Computed values

| formula | symmetry | case | method | remark | result |
|---|---|---|---|---|---|
| Pb3HfO8 | No. 3 | - | HSE06 | - | total magnetic moment per atom 0.00 μB/atom |
| Rb7InTe4 | No. 166 | - | HSE06 | - | calculated band gap 2.12 eV |
| Sc3Co4Sn | No. 166 | - | PBEsol | - | calculated density 7.04 g/cm³; ΔE vs. competing phases 81 meV/atom; N(EF) 0.47 per eV per atom |
| AuTa16Mo7O48 | No. 2 | - | r2SCAN+U | the magnetic order is undecided | largest atom-resolved magnetic moment 1.87 μ_B; μ_0M_s 0.01 T; energy by which FM order is favored over the best competing order -6 meV per magnetic atom |
| Zn2SnGeAs4 | No. 82 | - | HSE06 | - | calculated lowest direct bandgap 0.88 eV; calculated energy gap including spin-orbit interaction 0.76 eV |
| Ca23HgSb8(BO3)8 | P3m1 | - | r2SCANh | - | calculated band gap 1.28 eV |
| Ti2Si3Se | Cmcm | - | r2SCAN | - | calculated density 4.41 g/cm³; cohesive energy per atom 4.93 eV per atom; N(EF) 0.444 per eV per atom |
| InAsTe3 | P21/m | - | r2SCAN+rVV10 | - | total magnetic moment per atom 0.00 μB/atom |
| SrBi2O4 | No. 55 | nonmagnetic calculation | r2SCAN+rVV10 | - | calculated lowest direct bandgap 2.24 eV |
| Pt5Al3 | Cmmm | - | r2SCAN | - | cell volume per atom 14.6 Å³/atom |
| Ba2AuI3 | No. 11 | neutral I vacancy (V_I), I-rich regime | r2SCAN+rVV10 | - | ΔEf 3.26 eV |
| GaGe2Te | No. 164 | - | r2SCAN+rVV10 | - | G 26 GPa; Young modulus 64 GPa |